Simulation summary

hybrid DFT (HSE06) run on orthorhombic sodium trichloride (space group Cmcm) finished: calculated Eg^dir = 4.17 eV
hybrid DFT (HSE06) run on hexagonal Cs2Ni3S4 (space group P63/mmc) finished: calculated Eg^dir = 2.73 eV
DFT (r2SCAN) run on monoclinic NaFeCrO5 (space group C2/c) finished: calculated Eg^dir = 0.46 eV
hybrid DFT (HSE06) run on Bi4MgTe7 (space group P-3m1) finished: calculated Eg^dir = 0.98 eV
hybrid DFT (HSE06) run on monoclinic lutetium hafnate (space group C2/m) finished: calculated Eg^dir = 5.06 eV, calculated fundamental gap including spin–orbit effects = 5.05 eV, ρ_calc = 10.02 g cm⁻³, energy relative to the most stable decomposition products = 69 meV atom⁻¹; vs measured: Lu2Hf2O7 (defect-fluorite, Fm-3m): density 9.95 g/cm³
hybrid DFT (HSE06) run on AlOF (space group Pnma) finished: calculated Eg^dir = 7.28 eV
hybrid DFT (HSE06) run on hexagonal potassium lanthanum fluoride (space group P-6) finished: calculated Eg^dir = 9.29 eV
hybrid DFT (HSE06) run on tetragonal KNaIn2Te4 (space group I422) finished: calculated Eg^dir = 1.77 eV
DFT (PBE) run on rhombohedral BaB2O3F2 (space group R32) finished: calculated Eg^dir = 5.73 eV
hybrid DFT (HSE06) run on rhombohedral PbPdF6 (space group R-3m) finished: calculated Eg^dir = 4.02 eV, ρ_calc = 6.46 g cm⁻³
hybrid DFT (HSE06) run on cubic Li2Sr2O3 (space group I213) finished: calculated Eg^dir = 3.80 eV, ρ_calc = 3.58 g cm⁻³, energy relative to the most stable decomposition products = 147 meV atom⁻¹
hybrid DFT (HSE06) run on orthorhombic barium carbonate (space group Pnma) finished: calculated Eg^dir = 6.27 eV